Sr₂CaZnN in P4/mmm / r²SCAN+rVV10 / per-atom electron population of the occupied Zn(3d) states 10 / DOS-weighted average of E − E_F over occupied Zn 3d states -7.15 eV / per-atom electron population of the occupied N(2p) states 4.9 / DOS-weighted average of E − E_F over occupied N 2p states -1.76 eV
C14H12CoF2O6 in P21/c / HSE / computed E_g (direct) 4.25 eV
LaAg₂IrO₆ in P2₁/c / r²SCAN / mean Bader atomic volume of silver 17.1 Å^3 / mean Bader atomic volume of lanthanum 18.2 Å^3 / mean Bader atomic volume of iridium 10.2 Å^3 / mean Bader atomic volume of oxygen 12.0 Å^3
Ag₃ZnGa₃ in P6₃/m / r²SCAN / ε_2^inter(3 eV) 8.5 / ε_2^inter(5 eV) 2.7
KTlHgS₂ in P2/c / HSE / computed E_g (direct) 2.08 eV / bandgap calculated with spin–orbit coupling (SOC) 1.99 eV / computed direct band gap with SOC 1.99 eV
TlNiCo₃O₈ in C2/m / r²SCAN+U / B_0 104 GPa
CrRh₂Au in P4/mmm / r²SCAN / average net Bader charge per Cr atom 0.91 e / average net Bader charge per Rh atom -0.37 e / average net Bader charge per Au atom -0.17 e
Cs5Br4Cl in Immm / r²SCAN+rVV10 shifted to the HSE06 gap / refractive index in the long-wavelength limit 1.61 / electronic part of the relative permittivity (ε_el) 2.60 / RI at 589 nm 1.64 / long-wavelength Δn 0.001 / birefringence at a wavelength of 589 nm 0.001 / Abbe number (ν_d) 39
Ti₃CSbN in P3̄m1 / r²SCAN / B_0 175 GPa
Zr₂ZnAl₂ in C2/m / r²SCAN / second-order elastic constant C46 -2.9 GPa
Sc₆Au₅ in Immm / r²SCAN / N_3d(E_F) of Sc in states/(eV·Sc atom) 0.88 / N_5d(E_F) of Au in states/(eV·Au atom) 0.10
TlFeBr₄ in Pnna / r²SCAN+U+rVV10 shifted to the HSE06 gap / real part of the refractive index for E ∥ a at 589 nm 2.30 / refractive index at 589 nm for light polarized along b 2.21 / index of refraction along c at a wavelength of 589 nm 2.20
YScRh in Pnma / r²SCAN / colour parameter L* 74 / CIELAB a* 3 / colour coordinate b* -1 / chroma (C*_ab) 4
SrCuMnSe₃ in Cmcm / r²SCAN / mean Bader atomic volume of strontium 18.9 Å^3 / mean Bader atomic volume of copper 13.2 Å^3 / mean Bader atomic volume of manganese 11.9 Å^3 / mean Bader atomic volume of selenium 29.1 Å^3
MgPdSn₂ in Cmcm / r²SCAN / Mg-site V_zz -1.52 ×10²¹ V/m² / quadrupole asymmetry parameter for magnesium 0.99 / absolute value of the nuclear quadrupole coupling constant of magnesium 7.31 MHz / Mg NQR frequency ν_NQR (highest line) 1.94 MHz / Pd-site V_zz -1.11 ×10²¹ V/m² / quadrupole asymmetry parameter for palladium 0.68
Y2PtAl3 in P63/mmc / r²SCAN / D(E_F) 0.75 per eV per atom
ZrTi2InN in P4/mmm / r²SCAN / wavelength of the reflectance dip 700 nm / reflectivity at the dip 46 %
La3Sc2S7 in Cm / r²SCAN / D(E_F) 0.14 per eV per atom
La₃CuGe₂ in Pnma / r²SCAN / per-atom electron population of the occupied Ge(4s) states 1.4 / DOS-weighted average of E − E_F over occupied Ge 4s states -8.10 eV / per-atom electron population of the occupied Ge(4p) states 3.1 / DOS-weighted average of E − E_F over occupied Ge 4p states -1.80 eV
Rb4CePm3S8 in R-3m / r²SCAN+rVV10 / formation energy -2.14 eV per atom
Rb2NaTi3F12 in P21/m / r²SCAN+U / average net Bader charge per Rb atom 0.93 e / average net Bader charge per Na atom 0.92 e / average net Bader charge per Ti atom 2.20 e / average net Bader charge per F atom -0.78 e
YNi₂Zn in Pmma / r²SCAN / B_0 100 GPa
Pd₈Ga₂P in C2/m / r²SCAN / mean Bader atomic volume of palladium 16.1 Å^3 / mean Bader atomic volume of gallium 11.3 Å^3 / mean Bader atomic volume of phosphorus 12.2 Å^3
LiCO₂Br in Pmmn / r²SCAN+rVV10 / O-site V_zz 7.41 ×10²¹ V/m² / quadrupole asymmetry parameter for oxygen 0.01 / absolute value of the nuclear quadrupole coupling constant of oxygen 4.59 MHz / O NQR frequency ν_NQR (highest line) 1.38 MHz / Br-site V_zz -4.45 ×10²¹ V/m² / quadrupole asymmetry parameter for bromine 0.53
MnAu in P4/mmm / r²SCAN / wavelength of the reflectance dip 480 nm / reflectivity at the dip 42 %
PbFeIO₆ in P312 / r²SCAN / cell volume per atom 14.1 Å³/atom
BaPt₂GaGe in I4mm / r²SCAN / ρλ along the worst axis 23.9 ×10⁻¹⁶ Ω m²
BaIn2(P2O7)2 in C2/c / r²SCAN shifted to the HSE06 gap / n (λ = 589 nm, E at 29° to c) 1.65 / refractive index at 589 nm for light polarized along b 1.66 / refractive index at 589 nm in a direction 16° from the a axis 1.67
NaCuRhF₆ in P4₂nm / r²SCAN+U / largest local spin moment inside an integration sphere 0.81 μB / relative energy of the lowest-lying non-altermagnetic spin structure (lowest altermagnet taken as zero) -0.8 meV per magnetic atom
SrZnCl₄ in I4₁/a / r²SCAN+rVV10 / per-atom electron population of the occupied Zn(3d) states 10 / Zn 3d-band center vs. VBM (occupied states) -4.89 eV / per-atom electron population of the occupied Cl(3p) states 5.7 / Cl 3p-band center vs. VBM (occupied states) -1.40 eV
Sc2Te in I4/mmm / r²SCAN / modulus of rigidity 42.9 GPa / Young's modulus 108 GPa / Poisson ratio 0.26 / volumetric mass density 5.29 g/cm^3 / modulus of hydrostatic compression 74.7 GPa / elastic anisotropy (universal index) 0.51
τ-boride Ti₃Ni₂₀B₆ / r²SCAN / B_0 247 GPa